Calculated properties

We ran PBEsol on an YNiGa2(001) slab [No. 63] (6.6 Å film) and found that its specific surface energy is 1.7 J/m2.
We ran BEEF-vdW on Al incorporated on the Sn sublattice in Cd3SnTe4 [No. 121] (1 in 4) (remark: doubtful: it includes the strain energy of another functional's geometry) and found that its substitution energy E_sub is 0.0 eV.
We ran r²SCAN on AuAg4Ga [Amm2] and found that its electronic density of states near the Fermi level (within about 0.4 eV) is 0.261 states/eV per atom.
When Zr incorporated on the Mn sublattice in MnAl (manganese aluminum) [No. 221] (1 in 16) is calculated with PBEsol (remark: doubtful), the M_tot per cell is 25.75 Bohr magnetons.
We ran LDA on Sr2AsCl [R-3m] and found that its second-order elastic constant C13 is 25.83 GPa, its second-order elastic constant C33 is 44.00 GPa, its second-order elastic constant C44 is 26.35 GPa, its VRH Poisson's ratio is 0.248, its speed of sound (longitudinal, polycrystalline) is 4.025 km/s and its S-wave velocity of the polycrystalline material is 2.329 km/s.
When neutral interstitial Y in LaYSc6 [No. 187] (24-atom cell) is calculated with PBEsol, the electronic density of states near the Fermi level (within about 0.4 eV) is 1.464 states/eV per atom.
We ran PBEsol on IrSb2 [No. 14] and found that its cell volume per atom is 22 Å³/atom.
When ZnHgGeTe4 [No. 5] is calculated with evGW0@PBEsol, the calculated E_gap is 0.8 eV.